## orthorhombic Y2Ni2Ge (Immm), (100) surface plane, 8.2 Å thick
r2SCAN+rVV10 results
remark: doubtful: it includes the strain energy of another functional's geometry
surface energy: 1.61 J m-2

## orthorhombic ordered Ge0.5Si0.5O2 (Cmmm), (100) surface plane, 12.1 Å thick
GGA-PBE results
remark: doubtful: it includes the strain energy of another functional's geometry
surface energy: 0.98 J m-2

## thortveitite-type Y2Si2O7, (110) surface plane, 10.7 Å thick
GGA-PBE results
remark: doubtful: it includes the strain energy of another functional's geometry
surface energy: 0.90 J m-2

## monoclinic ordered RuGe0.5Si0.5 (P21), (001) surface plane, 9.5 Å thick
PET-MAD-S 1.6 (machine-learned potential) results
surface energy: 2.34 J m-2

## trigonal Cd2HgS2Te (P3m1), (11-20) surface plane, 6.4 Å thick
r²SCAN results
surface energy: 0.29 J m-2

## theta-Al2O3, (100) surface plane, 11.6 Å thick
GGA-PBEsol results
remark: doubtful: it includes the strain energy of another functional's geometry
surface energy: 0.79 J m-2
measured: Al2O3 (phase not stated): mean surface energy 0.905 J/m² (face)

## orthorhombic MgGeP2 (Pna21), (010) surface plane, 12.2 Å thick
PBE+D3(BJ) results
remark: doubtful: it includes the strain energy of another functional's geometry
surface energy: 0.85 J m-2

## hexagonal close-packed Pb, (0001) surface plane, 17.5 Å thick
GGA-PBEsol results
surface energy: 0.34 J m-2
measured: Pb (Fm-3m): mean surface energy 0.61 J/m²